DFT results

crystal & space group & case & method & result \\
\hline
monoclinic Co3NiGeSi3 & Pm, no. 6 & - & DFT-PBEsol & density 6.888 g/cm³; mean distance to the nearest neighbour 2.268 Å; lattice constant a 5.206 Å; lattice constant b 3.098 Å; lattice constant c 5.864 Å; β of the conventional cell 90.11 ° \\
Na6PbO5 & I4mm & (100) surface, 3.9 Å film & optB88-vdW & computed band gap 0.00 eV \\
hexagonal ordered Mg0.625Hg0.375 & P6_3/mcm, no. 193 & - & SCAN & density of states within about 0.4 eV of the Fermi level 0.287 states/eV per atom \\
B2 TaMo & - & Hf_{Ta} defect, 1/16 substitution & DFT-PBEsol & substitution energy 0.46 eV \\